Computed values

When manganese as a solute on the (111) face of Ir (iridium) (Fm3̄m) (Mn dopant occupying a step-edge Ir lattice site, one dopant per 8.1 Å step length, non-reconstructed (332) vicinal slab, 12.5 Å terraces, close-packed B-step with a triangular microfacet) is calculated with PBEsol, the vertical distance above the unrelaxed step edge is -0.08 Å, the lateral distance from the unrelaxed step edge (positive towards the lower terrace) is -0.12 Å and the closest Mn-Ir contact is 2.59 Å.